Simulation summary

formula & system & theory & remark & result \\
\hline
wurtzite aluminum nitride & point defect $\mathrm{Sr_{Al}}$, M$_{tot}$ = 1 μ_B at q = 0, M$_{tot}$ = 0 μ_B at q = -1 & DD-r2SCAN & - & transition level ε(0/-) measured from the VBM 1.84 eV; transition level ε(0/-) measured down from the CBM 4.80 eV \\
bixbyite indium oxide & $\mathrm{V_{In}}$–$\mathrm{Ti_{In}}$ center, first In site 6-coordinate by O, mean 2.18 Å, second In site 6-coordinate by O, mean 2.19 Å, spin-only moments 1 μB (charge +1) and 0 μB (charge 0) & DD-r2SCAN & one charge is never the lowest (negative U) & transition level ε(+/0) measured from the VBM 2.32 eV; transition level ε(+/0) measured down from the CBM 1.20 eV \\
silicon-I & $\mathrm{S_{Si}}$–$\mathrm{Au_{Si}}$ center, M$_{tot}$ = 2 μ_B at q = +1, M$_{tot}$ = 1 μ_B at q = 0 & DD-r2SCAN & the spin is unsure & transition level ε(+/0) measured from the VBM 0.52 eV; transition level ε(+/0) measured down from the CBM 0.63 eV \\
zincblende boron nitride & point defect $\mathrm{Ir_{B}}$ & HSE06 hybrid DFT & spin-orbit coupling matters here, and is left out; less sure for a partly filled d or f shell; the host's gap may be too narrow & transition level ε(2+/+) measured from the VBM 1.57 eV; transition level ε(2+/+) measured down from the CBM 4.22 eV; transition level ε(+/0) measured from the VBM 2.75 eV; transition level ε(+/0) measured down from the CBM 3.04 eV; transition level ε(0/-) measured from the VBM 3.74 eV; transition level ε(0/-) measured down from the CBM 2.05 eV \\